Calculated properties

According to MACE-MPA-0 (machine-learned potential), ZnPd5As (space group P4/mmm) (in the unit cell of MgPd5As) has a lowest Γ-point phonon frequency excluding acoustic modes (imaginary reported as negative) of 76.83 1/cm.
According to WC, Al2BAs3 (space group P3m1) (under 1.5 GPa) has a volume per atom of 19 Å³ per atom.
At the DFT (r2SCAN) level, RbTlIn2Cl4 (space group P2/m) shows a lowest Γ-point phonon frequency excluding acoustic modes (imaginary reported as negative) of -57.71 1/cm, a one-third of the trace of the high-frequency dielectric tensor of 3.828 and a long-wavelength index of refraction (isotropic average) of 1.956.
According to DFT (PBEsol), RuRh5 (space group P2/m) has a calculated bandgap energy of 0.0 eV.